Simulation summary

tetragonal intermetallic Mg14AgAl (P4/mmm, #123); r2SCAN; calculated band gap Eg: 0.00 eV
CaCd2P2 (P-3m1); HSE06 with spin-orbit coupling where it matters, averaged at 300 K, over all directions; avg. mh* at the HSE06 level: 0.56 m_0
orthorhombic BaLaGaO4 (barium lanthanum gallium oxide) (P212121, #19); an estimate of Ce³⁺'s light (r2SCAN+U ΔSCF and a learned potential's force constants); estimated Ce³⁺ Stokes shift: 0.37 eV; estimated bandwidth of each component of the Ce³⁺ emission doublet at 300 K: 246 meV
tetragonal K2ZnGeTe4 (I-42m, #121); HSE06; calculated band gap Eg: 1.02 eV
monoclinic Ba2Sb3 (barium antimonide) (P21/c, #14), (010) facet; r2SCAN+rVV10 (remark: perhaps lowered by a distortion); surface energy γ: 0.57 J/m²
hexagonal Zr2Fe3Si (zirconium iron silicide) (P63/mmc, #194), (21-30) facet; r2SCAN; surface energy γ: 2.43 J/m²
La2O2Te (I4/mmm); r2SCAN+rVV10; γ_(001) for the most stable termination: 0.886 J/m²
V5Se4 (C2/m); r2SCAN; shear modulus: 42 GPa; E: 102 GPa
CaTi4N5 (I4/m); r2SCAN; mass per unit volume: 4.90 g cm⁻³; formation energy with respect to competing phases: 111 meV per atom; cohesive energy (E_coh): 6.19 eV/atom; D(EF): 0.34 per eV per atom
Bi7Cu16CrO32 (C2); r2SCAN+U; mean atomic volume: 11.4 Å³/atom
orthorhombic intermetallic Mn2Pd7Au3 (Fmmm, #69), (013) facet; r2SCAN; work function: 4.95 eV
orthorhombic UReB4 (uranium rhenium boride) (Pbam, #55), (110) facet; r2SCAN+rVV10; surface energy γ: 3.16 J/m²
orthorhombic intermetallic TiPt2 (Immm, #71), (110) facet; the study of adsorption in HSE06 (starting from r2SCAN's structures); HSE06 ΔE_ads(O): -0.074 eV
orthorhombic Ca5Ga6O14 (calcium gallium oxide) (Cmc21, #36), neutral oxygen monovacancy (V(O)); r2SCAN; net moment change per monovacancy (ΔM_vac): 0.00 μ_B
tetragonal Zn3BeTe4 (zinc beryllium telluride) (I-42m, #121); DD-r2SCANH with spin-orbit coupling; bandgap difference (lowest direct − fundamental, DD-r2SCANH): 0.08 eV
Magnéli phase W10O29; r2SCAN+U+rVV10 (remark: the magnetic order is undecided); total magnetic moment per atom: 0.01 Bohr magnetons per atom